Calculated properties

CsRbVF2Br4 [I-4m2] by hybrid DFT (HSE06) (remark: doubtful) -> electron band mass 9.29 mₑ
Mn6ZnSnN2 [P4/mmm] by hybrid DFT (HSE06) -> maximum local spin moment 3.433 Bohr magnetons
CoPt2AgAl4 [Pmmm] by PBEsol+DMFT -> long-time d-shell moment in the paramagnet (maximum over sites) 0.434 Bohr magnetons, highest instantaneous on-site magnetic moment of the d electrons 1.375 Bohr magnetons, quasiparticle mass renormalization 1.470
Ag2AuSbTe4 [I-42m] by MACE-MPA-0 (machine-learned potential) -> shear modulus (VRH average) 6.59 GPa, modulus of elasticity (Hill average) 18.64 GPa, elastic stiffness coefficient c11 41.43 GPa, elastic stiffness coefficient c12 33.43 GPa, elastic stiffness coefficient c13 33.79 GPa, elastic stiffness coefficient c33 40.68 GPa